{"compound": "TiS2", "space_group": "P6_3/mmc", "method": "r²SCAN+rVV10", "electron band mass [mₑ]": 0.62, "experiment": "TiS2 (C6, P-3m1): electron mass = 1.5 m_e (single crystal, 9e+20 carriers per cm³, 298 K, n-type, Ti-rich)"}